First-principles data

Compound, Space group, Method, Calculated band gap [eV]
Li₂MgCl₂Br₂, "Cmmm, no. 65", HSE06 hybrid DFT, 6.30